First-principles data

CdZn3Se4 (space group P-4m2), +1.5% biaxial strain in the (110) plane | r2SCAN (remark: without LO-TO splitting) | highest zone-center phonon frequency 229 cm-1
hexagonal InGaO3 (space group P63/mmc) | PBEsol (remark: without LO-TO splitting) | highest zone-center phonon frequency 650 cm-1
Zr$_4$Nb$_4$SiGe$_3$ (space group I4mm, no. 107) | PBEsol (remark: without LO-TO splitting) | highest zone-center phonon frequency 351 cm-1
NbIrCo (space group P6$_3$/mmc, no. 194) | HSE06 (remark: without LO-TO splitting) | highest zone-center phonon frequency 244 cm-1
RbSrIrH$_6$ (space group F$\bar{4}$3m, no. 216) | SevenNet-l3i5 (machine-learned potential) (remark: without LO-TO splitting) | highest zone-center phonon frequency 2009 cm-1
Rh$_5$Cu (space group P4/mmm, no. 123), under 16 GPa | PBEsol (remark: without LO-TO splitting) | highest zone-center phonon frequency 293 cm-1
tetragonal ZnTl₂GeS₄ (space group #121), on the lattice of Tl2CdGeS4 | r2SCAN (remark: without LO-TO splitting) | highest zone-center phonon frequency 378 cm-1
Sc$_3$Pd$_2$Ga (space group P4/mmm, no. 123) | PET-OMat-S (machine-learned potential) (remark: without LO-TO splitting) | highest zone-center phonon frequency 247 cm-1
gamma-MoC (space group P$\bar{6}$m2, no. 187), +3% biaxial strain parallel to (10$\bar{1}$0) | LDA (remark: without LO-TO splitting) | highest zone-center phonon frequency 582 cm-1
Al2Tl2SSe3 (space group P3m1), -3% biaxial strain in the (0001) plane | LDA (remark: without LO-TO splitting) | highest zone-center phonon frequency 410 cm-1
Nb5Pb3 (space group Cmmm) | r2SCAN (remark: without LO-TO splitting) | highest zone-center phonon frequency 222 cm-1
BePbGe2P4 (space group I-4), on the lattice of BeCdGe2P4 | MACE-MPA-0 (machine-learned potential) (remark: without LO-TO splitting) | highest zone-center phonon frequency 562 cm-1